DFT results

formula; space group; experiment; theory; remark; ΔHf [eV per atom]
orthorhombic Mo₂C; -; formation enthalpy -52.3 kJ/mol, or -0.181 eV/atom (orthorhombic, 298 K); LAK; doubtful: it includes the strain energy of another functional's geometry; -0.10
ZrPtSb2Br2; Pm; -; rVV10; -; -0.63
Pt₂AgCu₃; Pm, monoclinic; -; DFT-PBEsol; -; -0.06
Sr₂SnGeF₈; P4mm, tetragonal; -; DFT (LDA); doubtful: it includes the strain energy of another functional's geometry; -3.28
HfZr₂SiO₈; C222, orthorhombic; -; DFT-PBE; doubtful: it includes the strain energy of another functional's geometry; -3.15
HgPbSTe; R3m, rhombohedral; -; PET-OMAD-S (machine-learned potential); -; -0.13
Co₂Cu; P4/mmm, tetragonal; -; PET-OMat-S (machine-learned potential); -; 0.76
K2AuScCl6; Fm-3m; -; PET-OMat-S (machine-learned potential); -; -1.76